DFT results

Within HSE06 hybrid DFT, Ga on Zr's site next to interstitial F in monoclinic ZrO2 [P21/c] (charge -1, spin 1/2, about C1 symmetry, nucleus: Zr with 8 O at 2.05 to 2.36 Å, 2.22 Å from the atom with the most spin) (remark: this charge is never the stable one; the isotropic part is numerically unsure by about 3 MHz; the isotropic part lacks core polarization) is found to have a ⁹¹Zr hyperfine interaction tensor eigenvalue closest to zero of 13.3 MHz, an intermediate-magnitude principal value of the ⁹¹Zr hyperfine tensor of 13.8 MHz and a ⁹¹Zr hyperfine interaction tensor eigenvalue of greatest magnitude of 14.8 MHz.